DFT results

SCAN gives epsilon-tricopper antimonide (space group No. 59) (remark: doubtful: it includes the strain energy of another functional's geometry) an E_f of 0.07 eV per atom. Measurements on Cu3Sb (phase not stated) find a formation enthalpy of -2.5 kcal/mol (298 K).
GGA-PBE gives Hf2CoPtSi4 (space group No. 6) (ε_biax = +3% in the (001) plane) a calculated energy gap of 0.00 eV.
GGA-PBE gives HfZrTiN3 (space group No. 156) (ε_biax = +2.25% in the (0001) plane) an electronic density of states near the Fermi level (within about 0.2 eV) of 0.354 states/eV per atom.
HSE06@PBE predicts that InBiC3N6 (space group No. 161) has a calculated energy gap of 3.60 eV.
GGA-PBEsol gives PbZnSSe (space group No. 25) an E_f of -0.42 eV per atom.
GGA-PBEsol gives Sr2HfTiO6 (space group No. 38) an atomic volume of 13.0 Å³ per atom.
GGA-PBEsol gives Hf6CN5 (space group No. 164) (+0.5% uniaxial deformation along [1-100]) a calculated energy gap of 0.00 eV.
GGA-PBEsol predicts that RbAlPBr (space group No. 9) (ε_biax = +1% in the (100) plane) (remark: doubtful) has a hole effective mass (harmonic mean over directions) of 2.094 m_0.
EAM (force field) predicts that TaNi3 (space group No. 59) (-3.6% uniaxial deformation along [010]) has an energy relative to the unstrained structure of 15.81 meV atom⁻¹ and a uniaxial stress (tension positive) of -12.29 GPa.
GGA-PBE predicts that Hf4Zr2NbN7 (space group No. 12) has a d_min(Zr–first shell) of 2.264 Å and a longest Zr bond length in the first coordination shell of 2.358 Å.
PW91 gives YSc2InN4 (space group Cmme) a calculated energy gap of 0.70 eV.
GGA-PBE gives Lu3FeB7 (space group Cmcm) a lattice parameter a of 3.349 Å, a lattice constant b of 15.34 Å and a cell parameter along the c axis of 9.136 Å.
HSEsol predicts that barium aluminum niobate (Ba2AlNbO6) (space group No. 225) has a calculated energy gap of 4.51 eV.
GGA-PBEsol gives AlBN2 (space group P3m1) (at 2 GPa) a (V − V_0)/V_0 of -0.782 %.
DFT-LDA predicts that 21R-silicon carbide (ε_biax = +2.4% in the (0001) plane) has a calculated energy gap of 1.73 eV. In experiments on unstrained SiC (21R, R3m), the band gap is 2.86 eV (4.2 K, indirect, exciton gap (exciton binding energy not added)).
GGA-PBEsol gives Ni2AsBr (space group P-4m2) an E_f of 0.00 eV per atom.